{"compound": "freestanding (010)-oriented ZrO₂ thin film 6 cation layers thick, cut from the ferroelectric orthorhombic Pca2_1 phase", "system": "c-axis polarization, clean 2×1 cell, 2 substitutional La on Zr and 1 O vacancy per 54 Å² cell, dopants at mid-thickness", "method": "LDA on r2SCAN+rVV10 geometries", "remark": "not checked against measurements; the doped film is only metastable", "La doping energy ΔE with uptake of La₂O₃ (hexagonal) and release of ZrO₂ (monoclinic) [eV per La]": -0.155, "absolute change in vacuum-level offset upon doping [eV]": 0.57}